DFT results

CH<sub>2</sub>CH<sub>2</sub>I on Rh(111) in the presence of preadsorbed Cp (1.9 × 10¹⁴ cm⁻²), in-plane cell area 1.57 nm²
functional: rev-vdW-DF2
remark: an adsorbed state may be short-lived
net Bader charge of the adsorbate: -0.06 e
adsorption-induced work function shift Δφ: -0.19 eV
largest harmonic frequency of the adsorbed species: 3005 1/cm

reactant complex of the gas-phase ligand exchange Ti(CH3)2Cp2 + Zn(C2H5)2 → Ti(C2H5)(CH3)Cp2 + Zn(C2H5)(CH3), singlet spin state
functional: r2SCAN-D4//ωB97X-D3(BJ)
remark: not checked against measurements
enthalpy change from the free reactants at 298 K: -22.0 kJ mol⁻¹